We ran rSCAN on BiSbOS2 (P4/nmm) (remark: doubtful: it includes the strain energy of another functional's geometry) and found that its formation energy per atom is -0.73 eV/atom.
When GaZnAgS3 (Cm) is calculated with optB88-vdW (remark: doubtful), the directionally averaged hole effective mass (harmonic mean) is 1.114 m₀.
We ran LDA on TlAlCl2F4 (C2/m) and found that its calculated band gap is 1.34 eV.
When BaPtAu4 (Cmmm) (at 2 GPa) is calculated with r2SCAN, the calculated band gap is 0.00 eV.
We ran PET-MAD-S 1.6 (machine-learned potential) on ZnAt2 (I-42d) and found that its formation energy per atom is -0.71 eV/atom.
We ran PBEsol on PdNbTi2 (Cmmm) (remark: doubtful: it relaxed to a cell whose proportions differ from the given one's by over 8%) and found that its density of states within about 0.4 eV of the Fermi energy is 0.971 states/eV per atom.
We ran PBEsol on ZnHg2Cd2S5 (R3m) and found that its volume per atom is 23.8 A^3/atom.
When ZrCu4S4 (I-42m) ((110) biaxial strain, ε = +0.8%) is calculated with r2SCAN, the volume per atom is 18.5 A^3/atom.
We ran HSE06 on RuMoW2 (Fm-3m) and found that its elastic constant C44 is 134.8 GPa, its Hill-averaged Poisson ratio is 0.335, its longitudinal sound velocity v_l (polycrystalline) is 5.559 km s⁻¹, its transverse elastic wave velocity in the polycrystal is 2.768 km s⁻¹ and its Debye temperature (elastic) is 373.9 K.
When NiCuY2 (P4/mmm) is calculated with HSE12, the calculated band gap is 0.00 eV.
When SrHN (Cmcm) is calculated with r2SCAN, the volume per atom is 15.0 A^3/atom.
When LaCuO3 (Ama2) is calculated with revPBE0 (remark: without LO-TO splitting), the highest Γ-point phonon frequency is 672 cm^-1.
When InAl2GaP2Bi2 (Amm2) is calculated with PET-OMat-S (machine-learned potential), the volume per atom is 28.0 A^3/atom.
When Al2Ga2InP5 (I-4m2) is calculated with GFN1-xTB (tight binding), the Hill-averaged shear modulus G_H is 35.66 GPa, the aggregate Young's modulus Y (VRH) is 91.71 GPa, the elastic constant C11 is 124.6 GPa, the elastic constant C12 is 33.28 GPa, the elastic constant C13 is 55.97 GPa and the elastic constant C33 is 102.2 GPa.
When MoWSc2 (P4mm) is calculated with r2SCAN-L, the density of states within about 0.2 eV of the Fermi energy is 0.772 states/eV per atom and the mean Fermi velocity ⟨v_F⟩ is 3.242 10⁵ m/s.
When CuNaS (P-6m2) is calculated with SG4, the elastic constant C33 is 54.49 GPa, the elastic constant C44 is 14.16 GPa, the Hill-averaged Poisson ratio is 0.285, the longitudinal sound velocity v_l (polycrystalline) is 4.857 km s⁻¹, the transverse elastic wave velocity in the polycrystal is 2.664 km s⁻¹ and the Debye temperature (elastic) is 338.6 K.